DFT results

crystal & space group & system & method & N(E) within ~0.2 eV of E_F [states/eV per atom] \\
\hline
La2AlSi & Amm2 & (010) surface, 6.7 Å film & r²SCAN & 1.221 \\
SrCaNi3 & P3m1 & (11-20) surface, 4.0 Å film & GGA-PBEsol & 1.197 \\